Computed values

| Crystal | Theory | Remark | Result |
|---|---|---|---|
| the aqueous half-reaction [VOCl2(H2O)3]⁺ + e⁻ ⇌ [VOCl2(H2O)3] | PBE0-D3(BJ)/SMD//B3LYP-D4 with 12 explicit outer waters | the method's mean absolute error on like measurements is 0.19 V | standard reduction potential vs. SHE 1.68 V |
| one hafnium atom on an unsupported, defect-free hexagonal bilayer of SiO₂ | HSE06+rVV10 on r2SCAN+rVV10 geometries | not checked against measurements; assumes that the spin changes freely; a lower state that displaces an atom of the sheet isn't counted | out-of-plane migration barrier through the layer, starting at the deepest site 2.55 eV |